strontium zincate (Pnma, No. 62)
functional: r²SCAN+rVV10
electron mass in the lightest direction: 0.31 mₑ
electron mass in the heaviest direction: 0.39 mₑ
electrons' distance to the next band at their edge: 1.66 eV
electrons' least distance to the next band, among the states near their edge: 1.26 eV
distance from the electrons' edge to the other spin's: 0.00 eV
hole mass in the lightest direction: 0.85 mₑ

MgBeSi2P4 (I-4)
functional: r2SCAN
electron mass in the lightest direction: 0.32 mₑ
electron mass in the heaviest direction: 0.70 mₑ
electrons' distance to the next band at their edge: 0.93 eV
electrons' least distance to the next band, among the states near their edge: 0.89 eV
distance from the electrons' edge to the other spin's: 0.00 eV
hole mass in the lightest direction: 0.63 mₑ

GeSi₇ (P4̄3m, No. 215)
functional: r2SCAN
electron mass in the lightest direction: 0.39 mₑ
electron mass in the heaviest direction: 0.39 mₑ
electrons' distance to the next band at their edge: 0.40 eV
electrons' least distance to the next band, among the states near their edge: 0.30 eV
distance from the electrons' edge to the other spin's: 0.00 eV
hole mass in the lightest direction: 0.31 mₑ